Calculated properties

Q: What does v2-sregTM give for a neutral missing Si atom ($\mathrm{V_{Si}}$) (site 7 of 7) in SnSi$_7$C$_2$ (Cm, #8) (simulation box of 30 atoms)?
A: The electronic density of states near the Fermi level (within about 0.4 eV) is 0.116 states/eV per atom.

Q: What does hybrid DFT (HSE06) give for GeSiC (I$\bar{4}$m2, #119)?
A: The electronic density of states near the Fermi level (within about 0.4 eV) is 0.070 states/eV per atom.

Task: estimate the HSEsol result for a neutral missing Ag atom ($\mathrm{V_{Ag}}$) (5-fold site) in Ba$_2$MgAg$_3$Sn$_4$ (P$\bar{4}$m2, #115) (simulation box of 30 atoms).
Answer: electronic density of states near the Fermi level (within about 0.4 eV) 0.403 states/eV per atom

Q: What does DFT (r2SCAN) give for a neutral missing Nb atom ($\mathrm{V_{Nb}}$) in Nb$_2$CP MAX phase (simulation box of 32 atoms)?
A: The electronic density of states near the Fermi level (within about 0.4 eV) is 0.273 states/eV per atom.

Q: What does DFT (LDA) give for Hf4BN2 (Cmcm)?
A: The electronic density of states near the Fermi level (within about 0.4 eV) is 0.394 states/eV per atom.

Q: What does DFT-PBEsol give for S on the Se site ($\mathrm{S_{Se}}$) in MoCu$_3$Se$_4$ (P$\bar{4}$3m, #215) (substitution level 1/16)?
A: The electronic density of states near the Fermi level (within about 0.4 eV) is 0.772 states/eV per atom.

Task: estimate the r2SCAN+SOC result for Cd on the Ag site ($\mathrm{Cd_{Ag}}$) in Au$_3$Ag$_2$Bi$_3$ (P6$_3$/mcm, #193) (substitution level 1/8).
Answer: electronic density of states near the Fermi level (within about 0.4 eV) 0.379 states/eV per atom

Task: estimate the OFR2 result for AgCu$_3$Ni$_2$Sn$_2$ (C2/m, #12).
Answer: electronic density of states near the Fermi level (within about 0.4 eV) 0.371 states/eV per atom

Q: What does HSEsol give for Ti$_6$InBi (Pm$\bar{3}$, #200)?
A: The electronic density of states near the Fermi level (within about 0.4 eV) is 1.171 states/eV per atom.

Task: estimate the hybrid DFT (HSE06) result for Sn on the In site ($\mathrm{Sn_{In}}$) (next to 4 Ca, 2 Ga and 6 In) in Ca$_2$In$_5$Ga (I4/mmm, #139) (substitution level 1/20).
Answer: electronic density of states near the Fermi level (within about 0.4 eV) 0.428 states/eV per atom

Task: estimate the hybrid DFT (HSE06) result for Y$_2$Pt$_3$ZnGa$_4$ (C222, #21).
Answer: electronic density of states near the Fermi level (within about 0.4 eV) 0.418 states/eV per atom

Q: What does WC give for La$_4$ZnCd$_2$HgSi$_4$ (C2, #5)?
A: The electronic density of states near the Fermi level (within about 0.4 eV) is 0.628 states/eV per atom.

Task: estimate the hybrid DFT (HSE06) result for LaNi2SbN (Cmcm).
Answer: electronic density of states near the Fermi level (within about 0.4 eV) 0.398 states/eV per atom

Task: estimate the SOGGA11 result for Ag on the Rh site ($\mathrm{Ag_{Rh}}$) in Y$_3$RhSi$_3$ (P$\bar{1}$, #2) (substitution level 1/4).
Answer: electronic density of states near the Fermi level (within about 0.4 eV) 0.572 states/eV per atom

Q: What does HSE12s give for Cr on the vanadium site ($\mathrm{Cr_{V}}$) (8-fold site) in V$_7$Sn (I4/mmm, #139) (substitution level 1/28)?
A: The electronic density of states near the Fermi level (within about 0.4 eV) is 0.753 states/eV per atom.

Q: What does optB88-vdW give for Ti$_2$NbSn (P4/mmm, #123)?
A: The electronic density of states near the Fermi level (within about 0.4 eV) is 0.904 states/eV per atom.

Task: estimate the HSEsol result for neutral antisite N on the As sublattice ($\mathrm{N_{As}}$) in LaZnAsN (P6$_3$mc, #186) (simulation box of 32 atoms).
Answer: electronic density of states near the Fermi level (within about 0.4 eV) 0.558 states/eV per atom

Task: estimate the DFT-PBEsol result for neutral antisite Al on the Ir sublattice ($\mathrm{Al_{Ir}}$) in Ir$_2$RhAl$_3$ (P4/mmm, #123) (simulation box of 24 atoms).
Answer: electronic density of states near the Fermi level (within about 0.4 eV) 0.346 states/eV per atom

Task: estimate the rev-vdW-DF2 result for Cu on the Ag site ($\mathrm{Cu_{Ag}}$) (site 1 of 3) in Ba$_2$Ag$_4$Ga$_3$Al (C222, #21) (substitution level 1/12).
Answer: electronic density of states near the Fermi level (within about 0.4 eV) 0.568 states/eV per atom

Task: estimate the DFT-PBEsol result for In on the Pd site ($\mathrm{In_{Pd}}$) (13-fold site) in Zr$_3$Pd$_2$Zn (P4mm, #99) (substitution level 1/8).
Answer: electronic density of states near the Fermi level (within about 0.4 eV) 0.737 states/eV per atom

Task: estimate the optB86b-vdW result for VWSn (I4/mmm, #139).
Answer: electronic density of states near the Fermi level (within about 0.4 eV) 0.851 states/eV per atom

Task: estimate the hybrid DFT (HSE06) result for C on the N site ($\mathrm{C_{N}}$) in W$_2$N (P6$_3$/mmc, #194) (substitution level 1/8).
Answer: electronic density of states near the Fermi level (within about 0.4 eV) 0.374 states/eV per atom

Task: estimate the hybrid DFT (HSE06) result for a neutral missing Nb atom ($\mathrm{V_{Nb}}$) (next to 5 Ge and 5 Pt) in NbPtGe (P2$_1$/m, #11) (simulation box of 36 atoms).
Answer: electronic density of states near the Fermi level (within about 0.4 eV) 0.369 states/eV per atom

Task: estimate the hybrid DFT (HSE06) result for ScHf2Zr3N6 (C2/m).
Answer: electronic density of states near the Fermi level (within about 0.4 eV) 0.234 states/eV per atom